Simulation summary

4H-SiC (space group P63mc), C on Si's site next to Si on C's site, 4H polytype, charge +1, spin 1/2, on the hexagonal site of C and the quasi-cubic site of Si, about Cs symmetry, nucleus: C with 3 C at 1.64 to 1.65 Å and 1 Si at 1.84 Å, part of the defect, 1.84 Å from the atom with the most spin by r2SCAN on HSE06 geometries (remark: in a test radical the isotropic part was over 25% off the all-electron value) -> isotropic ¹³C hyperfine coupling a -3.46 MHz, axial ¹³C hyperfine coupling b (A∥ = a + 2b) 0.80 MHz
diamond (carbon), divacancy, charge -1, spin 1/2, about Cs symmetry, nucleus: C with 4 C at 1.54 to 1.55 Å, 5.3 Å from the atom with the most spin, mean of 2 alike by DD-PBE0 on HSE06 geometries (remark: may be spin-contaminated) -> isotropic ¹³C hyperfine coupling a -25.0 MHz, axial ¹³C hyperfine coupling b (A∥ = a + 2b) -3.61 MHz, net spin on the atom (in its Voronoi cell) -0.028 electrons